## monoclinic K3NdAc2Te6 (C2/m)
r2SCAN+rVV10 shifted to the HSE06 gap results
refractive index at 34° from [001] at a wavelength of 589 nm: 2.50
index of refraction at 49° to the a-axis for a wavelength of 589 nm: 2.72
index of refraction for b-polarized light (589 nm): 2.72

## monoclinic Y6Sb3PSe2 (C2/m)
r2SCAN+rVV10 results
partial DOS of Y 4d states at E_F per eV and Y atom: 0.49
partial DOS of Sb 5s states at E_F per eV and Sb atom: 0.003
partial DOS of Sb 5p states at E_F per eV and Sb atom: 0.10
partial DOS of P 3p states at E_F per eV and P atom: 0.059
partial DOS of Se 4p states at E_F per eV and Se atom: 0.060